Calculated properties

With RPBE-D3//r²SCAN+rVV10, we obtain for SiMe4 adsorbed on α-cristobalite SiO2(101) with 4.9 single silanols per nm² (molecularly adsorbed at 0.61 per nm²) (remark: the same calculation in r2SCAN+rVV10 missed its lab check) an adsorption energy E_ads (negative = exothermic) of -0.41 eV. Calculations on TMA adsorbed on Cl-terminated Si(111) with one Cl per outermost Si atom (molecularly adsorbed at 0.87 per nm²) with RPA@PBEsol//r²SCAN+rVV10 (remark: not checked against measurements; counts from the monomer, though the vapour can be largely dimers; at best metastable, as a reacted form is lower in r2SCAN+rVV10) yield an adsorption energy E_ads (negative = exothermic) of -0.28 eV. Calculations on GeH4 adsorbed on chlorinated monoclinic HfO2(-111), with 2.3 terminal Cl and 6.9 bridging Cl per nm² (coverage 0.76 per nm², intact) with ωB97M-V//r²SCAN+rVV10 (remark: not checked against measurements) yield an adsorption energy E_ads (negative = exothermic) of -0.23 eV.